Computed values

At the r2SCAN-D4/SMD//B3LYP-D4 level, the aqueous cleavage of the Ge-Si bond of Ge(OH)F2-SiH3 (a cluster model of SiGe) by F⁻ (3 further explicit waters, etchant at 1 mol/L, associative path) (remark: this method missed its lab check) shows a free energy of the pre-reaction complex with respect to the isolated reactants at 25 °C of 11.9 kJ/mol, a ΔG(separated reactants → intermediate adduct) at 25 °C of -9.1 kJ/mol, a Gibbs energy of the second transition state relative to the separated reactants (Ge-O forms, Ge-Si breaks and H transfer, 25 °C) of 132.0 kJ/mol and a ΔG of the product complex vs. separated reactants (25 °C) of -32.2 kJ/mol.

According to r2SCAN-D4/SMD//B3LYP-D4, the Hf-O bond-breaking step in wet etching of HfO2 (modeled by the Hf(OH)3-OHf(OH)3 cluster) by liquid water (hydrolysis in pure H₂O, 2 explicit waters in addition to the reactants) (remark: this method missed its lab check; includes the metal's uptake of water; the metal may hold too few waters; forms with a further bridge, which can be much lower, were left out) has a free energy of the pre-reaction complex with respect to the isolated reactants at 25 °C of -79.4 kJ/mol, a Gibbs free energy of activation for Hf–O bond cleavage at 25 °C relative to the separated reactants of -33.1 kJ/mol and a ΔG of the product complex vs. separated reactants (25 °C) of -34.3 kJ/mol.

According to PBE0-D3(BJ)/SMD//B3LYP-D4, the aqueous cleavage of the In-P bond of In(OH)2(H2O)-PH2 (a cluster model of InP) by OH⁻ (2 further explicit waters, etchant at 1 mol/L, hydrolysis) (remark: this method missed its lab check; includes the metal's uptake of water; the metal may hold too few waters) has a free energy of the pre-reaction complex with respect to the isolated reactants at 25 °C of -46.9 kJ/mol, a first transition-state Gibbs energy relative to separated reactants for In–P bond breaking at 25 °C of 66.5 kJ/mol, a Gibbs energy of the intermediate relative to the separated reactants, with the bond broken and no new group other than water on the metal, 25 °C of 53.9 kJ/mol, a Gibbs free energy change from the isolated reactants to the second transition state (hydrogen transfer) at 25 °C of 57.7 kJ/mol and a ΔG of the product complex vs. separated reactants (25 °C) of -0.7 kJ/mol.

According to PBE0-D3(BJ)/SMD//B3LYP-D4, Si–Si bond scission by aqueous HF2⁻ in Si(OH)3-Si(SiH3)2GeH3 (SiGe cluster model) (3 additional explicit H₂O, etchant at 1 mol L⁻¹, associative reaction path) (remark: this method missed its lab check) has a free energy of the pre-reaction complex with respect to the isolated reactants at 25 °C of 1.2 kJ/mol, a Gibbs free energy of the first transition state (Si-F bond formation and H transfer) relative to the separated reactants at 25 °C of 44.3 kJ/mol, a Gibbs free energy of the first intermediate (adduct) relative to the separated reactants at 25 °C of 28.9 kJ/mol, a free energy of the Si–Si cleavage transition state TS2 at 25 °C relative to the reactants at infinite separation of 31.8 kJ/mol, a free energy of intermediate 2, with the bond cleaved and a new group on the centre, relative to the isolated reactants at 25 °C of 4.0 kJ/mol and a ΔG(separated reactants → H-transfer TS3) at 25 °C of 13.9 kJ/mol.

According to ωB97M-V/SMD//B3LYP-D4, Si-N scission by HF with H3PO4 (aqueous, SiCN modeled as the cluster Si(CH3)(NH2)2-NHSiH3) (explicit solvation by 3 extra waters, 1 molar etchant in preassociated form, associative channel) (remark: this method missed its lab check) has a free energy of the pre-reaction complex with respect to the isolated reactants at 25 °C of -15.2 kJ/mol, a ΔG‡(TS1) vs. separated reactants (Si–F formation, 25 °C) of -9.1 kJ/mol, a Gibbs free energy of the first intermediate (adduct) relative to the separated reactants at 25 °C of -66.9 kJ/mol, a ΔG(separated reactants → adduct Int2) at 25 °C of -30.9 kJ/mol, a TS3 free energy relative to the reactants at infinite separation (Si-O bond-forming step with H transfer, T = 25 °C) of -24.0 kJ/mol and a relative free energy ΔG of the adduct INT3 at 25 °C with the separated reactants as reference of -94.8 kJ/mol.

At the ωB97M-V/SMD//B3LYP-D4 level, the aqueous oxidation of the Si-Ge bond of Si(GeH3)2(OH)-GeH3 (a cluster model of SiGe) by H2O2 with F⁻ (3 further explicit waters, etchant at 1 mol/L, its parts already together, multistep oxidation) (remark: this method missed its lab check) shows a free energy of the pre-reaction complex with respect to the isolated reactants at 25 °C of 5.1 kJ/mol, a Gibbs free energy of the first transition state (Si-O bond formation and H transfer) relative to the separated reactants at 25 °C of 59.4 kJ/mol, a ΔG(separated reactants → intermediate adduct) at 25 °C of 51.6 kJ/mol, a ΔG(TS2) vs. separated reactants (Ge–O forming, Si–Ge and O–O breaking, H transfer, 25 °C) of 79.2 kJ/mol and a ΔG of the product complex vs. separated reactants (25 °C) of -432.9 kJ/mol.

At the ωB97M-V/C-PCM//B3LYP-D4 level, the aqueous cleavage of the Si-C bond of Si(OH)F2-CH2SiH3 (a cluster model of SiC or SiCO) by NH2O⁻ (3 further explicit waters, etchant at 1 mol/L, associative path) (remark: this method missed its lab check) shows a free energy of the pre-reaction complex with respect to the isolated reactants at 25 °C of -43.8 kJ/mol, a Gibbs energy of the first transition state relative to the separated reactants (2 Si-O bonds form and H transfer, 25 °C) of 58.5 kJ/mol, a ΔG(separated reactants → intermediate adduct) at 25 °C of 1.7 kJ/mol, a Gibbs energy of the Si–C cleavage/H-transfer transition state (TS2) at 25 °C measured from the reactants at infinite separation of 65.7 kJ/mol and a ΔG of the product complex vs. separated reactants (25 °C) of -129.0 kJ/mol.

According to PBE0-D3(BJ)/SMD//B3LYP-D4, the aqueous cleavage of the Si-N bond of SiF3-N(SiH3)2 (a cluster model of silicon nitride) by H3PO4 with H3O⁺ (3 further explicit waters, etchant at 1 mol/L, its parts already together, associative path) (remark: this method missed its lab check) has a free energy of the pre-reaction complex with respect to the isolated reactants at 25 °C of 38.4 kJ/mol, a ΔG‡(TS1) vs. separated reactants (Si–O formation, 25 °C) of 44.9 kJ/mol, a Gibbs free energy of the first intermediate (adduct) relative to the separated reactants at 25 °C of 30.3 kJ/mol, a Gibbs free energy change from the isolated reactants to the second transition state (hydrogen transfer) at 25 °C of 40.4 kJ/mol, a ΔG(separated reactants → adduct Int2) at 25 °C of 22.5 kJ/mol and a Gibbs free energy of TS3 (Si-N bond cleavage) relative to the separated reactants at 25 °C of 38.4 kJ/mol.

At the ωB97M-V/SMD//B3LYP-D4 level, Si–Ge oxidation by HO2⁻(aq) in SiGe modeled as the SiF3-Ge(SiH3)3 cluster (explicit solvation by 3 extra waters, 1 molar etchant, oxidation in more than one elementary step) (remark: this method missed its lab check) shows a free energy of the pre-reaction complex with respect to the isolated reactants at 25 °C of 16.4 kJ/mol, a ΔG(separated reactants → intermediate adduct) at 25 °C of -60.2 kJ/mol, a ΔG(TS2) vs. separated reactants (Ge–O forming, Si–Ge and O–O breaking, H transfer, 25 °C) of -20.6 kJ/mol and a ΔG of the product complex vs. separated reactants (25 °C) of -509.2 kJ/mol.

At the ωB97M-V/C-PCM//B3LYP-D4 level, the aqueous cleavage of the Zr-O bond of Zr(OH)3-OZr(OH)3 (a cluster model of ZrO2) by acetic acid (3 further explicit waters, etchant at 1 mol/L, a path on which the metal first binds the new group) (remark: this method missed its lab check; includes the metal's uptake of water; the metal may hold too few waters; forms with a further bridge, which can be much lower, were left out) shows a free energy of the pre-reaction complex with respect to the isolated reactants at 25 °C of -91.0 kJ/mol, a Gibbs free energy of the first transition state (Zr-O bond formation and H transfer) relative to the separated reactants at 25 °C of -84.1 kJ/mol, a Gibbs free energy of the first intermediate (bond intact, new non-water ligand on the metal) relative to the separated reactants at 25 °C of -160.1 kJ/mol, a ΔG of the second intermediate vs. separated reactants (bond intact, new ligand other than H2O on the metal, 25 °C) of -111.3 kJ/mol, a Gibbs free energy of TS3 (Zr-O bond cleavage) relative to the separated reactants at 25 °C of -100.8 kJ/mol and a ΔG of the product complex vs. separated reactants (25 °C) of -116.4 kJ/mol.

According to LC-ωPBE-D3(BJ)/SMD//B3LYP-D4, acid hydrolysis of the Ti–O bond in the TiO2 cluster model Ti(OH)3-OTi(OH)3 by aqueous H3O⁺ (no further explicit solvent waters, etchant at 1 M, hydrolysis pathway) (remark: this method missed its lab check; includes the metal's uptake of water; the metal may hold too few waters; with so few waters the separated reactants lie too high, so the etchant seems too reactive; forms with a further bridge, which can be much lower, were left out) has a free energy of the pre-reaction complex with respect to the isolated reactants at 25 °C of -49.2 kJ/mol, a Gibbs energy of the transition state relative to the separated reactants (Ti-O breaking and H transfer, 25 °C) of -1.1 kJ/mol and a ΔG of the product complex vs. separated reactants (25 °C) of -10.3 kJ/mol.

According to PBE0-D3(BJ)/SMD//B3LYP-D4, the aqueous reaction of H3PO4 with SiF3–NHSiH3 (a molecular model of silicon nitride) to cleave the Si–N linkage (2 additional explicit H₂O, etchant at 1 mol L⁻¹, associative reaction path) (remark: this method missed its lab check) has a free energy of the pre-reaction complex with respect to the isolated reactants at 25 °C of 23.6 kJ/mol, a Gibbs free energy of the first intermediate (adduct) relative to the separated reactants at 25 °C of 7.3 kJ/mol, a Gibbs free energy change from the isolated reactants to the second transition state (hydrogen transfer) at 25 °C of 17.5 kJ/mol, a ΔG(separated reactants → adduct Int2) at 25 °C of -10.6 kJ/mol and a ΔG of the product complex vs. separated reactants (25 °C) of -41.8 kJ/mol.